reaction Cu(Cp)* → Cu* + (Cp)* on Al/Cu-terminated η2-CuAl(001) (axes b < c < a)
functional: optB88-vdW//rev-vdW-DF2
remark: the same calculation in rev-vdW-DF2 missed its lab check
Ea from the adsorbed reactant: 0.34 eV

the reaction CHNH2* → NH2* + CH* on Al/Ru-terminated RuAl(110)
functional: optB88-vdW//rev-vdW-DF2
remark: the same calculation in rev-vdW-DF2 missed its lab check
Ea from the adsorbed reactant: 0.41 eV

reaction Ru(C2H5)Cp(CO)2* → Ru(cyclo[CCHCHCHCH])(C2H5)(CO)2* + H* on Ru(10-15) precovered with 1.8 (Cp) per nm², supercell area of 1.69 nm²
functional: optB88-vdW//rev-vdW-DF2
remark: the same calculation in rev-vdW-DF2 missed its lab check on clean surfaces' barriers
Ea from the adsorbed reactant: 0.46 eV
transition-state energy referenced to the vapour-phase reactant: -2.73 eV

surface reaction in which Ir(cod)(Cp)* splits into Ir(cyclo[CH2CH2CHCHCH2CHCHCH])(Cp)* and H* on an Ir(100) slab, cod: 1,5-cyclooctadiene
functional: rev-vdW-DF2
remark: this method missed its lab check
Ea from the adsorbed reactant: 0.71 eV
transition-state energy referenced to the vapour-phase reactant: -1.07 eV

reaction MoH2Cp2* → MoH2(cyclo[CCHCHCHCH])(Cp)* + H* on Si-terminated tetragonal MoSi2(112) precovered with 3.0 (Cp) per nm², supercell area of 1.65 nm²
functional: optB88-vdW//rev-vdW-DF2
remark: the same calculation in rev-vdW-DF2 missed its lab check on clean surfaces' barriers; the search may have missed a lower arrangement of the layer
Ea from the adsorbed reactant: 1.42 eV
transition-state energy referenced to the vapour-phase reactant: 0.24 eV

reaction Al(Me-amd)Cl* → AlCl* + Me-amd* on Al/Cu-terminated θ-CuAl2(101), Me-amd: N,N'-dimethylacetamidinate
functional: optB88-vdW//rev-vdW-DF2
remark: the same calculation in rev-vdW-DF2 missed its lab check; the surface itself rearranges; DFT didn't follow the whole path
Ea from the adsorbed reactant: 0.49 eV

the reaction NiCp(NO)* → Ni(Cp)* + NO* on Ni-terminated δ-Ni2Si(100) (axes b < a < c) precovered with 2.9 N(CH3)2 per nm², 1.05 nm² cell
functional: optB88-vdW//rev-vdW-DF2
remark: the same calculation in rev-vdW-DF2 missed its lab check on clean surfaces' barriers; the layer rearranges into a higher form than its reference, and a lower one may exist; an adsorbate's ring lies on the surface, and has nearly left its metal; the barrier may be too high, as the path starts above the reactants' lowest state
Ea from the adsorbed reactant: 0.70 eV

cleavage of adsorbed BH2OC(CF3)(CHC(CF3)(O)) into surface-bound hexafluoroacetylacetonate and BH2 on the (111) face of copper, hfac: hexafluoroacetylacetonate
functional: optB88-vdW//rev-vdW-DF2
remark: the same calculation in rev-vdW-DF2 missed its lab check; a lower, chelated state may have been missed
Ea from the adsorbed reactant: 0.81 eV

H-elimination step Mo((CH3)3CN)2(N(CH3)2)2* → Mo((CH3)3CN)2(CH3NCH2)(N(CH3)2)* + H* on an Mo(321) surface carrying 16.2 B atoms nm⁻², supercell area of 1.67 nm²
functional: RPBE//rev-vdW-DF2
remark: an adsorbed state may be short-lived; the barrier may be far too high, as the path may not begin at the reactant's lowest pose; only an estimate, as no saddle converged
Ea from the adsorbed reactant: 1.51 eV

dissociation of adsorbed CH3CH2NH2 into adsorbed CH2CH2NH2 and H on the Co/Si-terminated CoSi2(110) surface
functional: optB88-vdW//rev-vdW-DF2
remark: the same calculation in rev-vdW-DF2 missed its lab check
Ea from the adsorbed reactant: 1.08 eV
transition-state energy referenced to the vapour-phase reactant: -0.23 eV

loss of one H atom from adsorbed CH3C(CH2)CH3 to the surface, forming CH3C(CH2)CH2* and H*, on Al-terminated NiAl(100)
functional: RPBE//rev-vdW-DF2
Ea from the adsorbed reactant: 1.18 eV
transition-state energy referenced to the vapour-phase reactant: 0.51 eV

reaction Ni(iPr-dad)2* → Ni(CH3CH(CH3)NCHCHNC(CH3)CH3)(iPr-dad)* + H* on Ni/Si-terminated NiSi(111) precovered with 7.8 Ni per nm², 1.54 nm² cell, iPr-dad: 1,4-diisopropyl-1,4-diazabutadiene
functional: optB88-vdW//rev-vdW-DF2
remark: the same calculation in rev-vdW-DF2 missed its lab check on clean surfaces' barriers; the barrier may be too high, as the path starts above the reactants' lowest state
Ea from the adsorbed reactant: 1.13 eV
transition-state energy referenced to the vapour-phase reactant: -1.95 eV

surface reaction MoBr4* → MoBr3* + Br* on silicon-terminated Mo3Si(110) precovered with 3.7 N(CH3)2/nm², supercell area of 1.35 nm²
functional: RPBE//rev-vdW-DF2
remark: the layer rearranges into a higher form than its reference, and a lower one may exist; the search may have missed a lower arrangement of the layer; the reactant is unbound in this method, so this means little
Ea from the adsorbed reactant: 0.28 eV

elementary step NbBr5* → NbBr4* + Br* on the Si termination of NbSi2(10-12) at 16.9 nm⁻² Nb precoverage, supercell area of 1.53 nm²
functional: optB88-vdW//rev-vdW-DF2
remark: the same calculation in rev-vdW-DF2 missed its lab check on clean surfaces' barriers; the surface itself rearranges; a bond is so stretched that an adsorbate may be little more than its pieces; the layer rearranges into a lower form than its reference; an adsorbed state may be short-lived; it may split as it lands; counts from the reactant's rearranged layer; the layer is metastable; only an estimate, as no saddle converged
Ea from the adsorbed reactant: 0.01 eV

elementary step N(CH3)2* → CH3NCH2* + H* on the Al termination of Al3Ta(110) at 8.6 nm⁻² O precoverage, supercell area of 1.4 nm²
functional: RPBE//rev-vdW-DF2
remark: the surface itself rearranges; the layer rearranges into a lower form than its reference; the layer has a lower arrangement that the search missed; counts from the reactant's rearranged layer; the search may have missed a lower arrangement of the layer
Ea from the adsorbed reactant: 1.66 eV

reaction Rh(EtCp)(chd)* → Rh(cyclo[CH2CHCHCHCHCH])(EtCp)* + H* on Rh(111) precovered with 5.7 NH per nm², 1.57 nm² cell, chd: 1,3-cyclohexadiene
functional: r2SCAN+rVV10//rev-vdW-DF2
remark: the same calculation in rev-vdW-DF2 missed its lab check on clean surfaces' barriers; the slab's lower magnetic state isn't used
Ea from the adsorbed reactant: 1.34 eV
transition-state energy referenced to the vapour-phase reactant: 0.10 eV